First-principles data

formula	space group	system	theory	distance between Ta and its closest neighboring atom in the bulk [Å]	Löwdin partial charge of Ta in bulk material [e]
Nb	Im3̄m	Ta_Nb at the 71° mixed 1/2⟨111⟩ dislocation, Burgers vector b = 1/2⟨111⟩, ξ = ⟨111⟩, glide on (110), linear defect density of 1 per 8.5 Å	GGA-PBEsol	2.84	0.08